formula	space group	case	method	remark	ω_max(Γ) [cm^-1]
PbLaAgSeTe2	Cmcm, #63	-	DFT (PBEsol)	without LO-TO splitting	152
Zr4CdGa	I422, #97	+2% uniaxial strain along [110], other dimensions held	r2SCAN meta-GGA	without LO-TO splitting	242
ordered NbGa0.5Al1.5	R-3m, #166	at 9 GPa	MACE-MPA-0 (machine-learned potential)	without LO-TO splitting	585
Be3ZnSe4	P-43m, #215	-	vdW-DF3-opt1	without LO-TO splitting	550
ordered Cd0.5Zn0.5Te	Pmm2, #25	-1% biaxial strain in the (001) plane	PET-OMat-S (machine-learned potential)	without LO-TO splitting	184
Cu3PtGa4	P4/mmm, #123	-	PET-OMat-S (machine-learned potential)	without LO-TO splitting	186
Ir2CuZn	P4mm, #99	-	HSE06 hybrid DFT	without LO-TO splitting	222
TaPt2Ni	I-4m2	-	EAM (force field)	without LO-TO splitting	203